Computed values

Task: estimate the a mean-field microkinetic model on RPBE//rev-vdW-DF2 (worse than guessing on published processes) result for thermal Ir ALD on Ir(111) (Ir(Me-amd)(CO)₂ + H₂O) (doses: 10 Pa for 2 s then 100 Pa for 10 s, with 5 s purges, Me-amd: N,N'-dimethylacetamidinate) (remark: this model missed its lab check; the model has no sink for the precursor's carbon, so any that stays limits growth; self-limited growth, with solid C favoured; growth that counts as self-limited may still rise with the dose).
Answer: net growth per cycle of iridium at a deposition temperature of 300 °C 0.41 atoms/nm²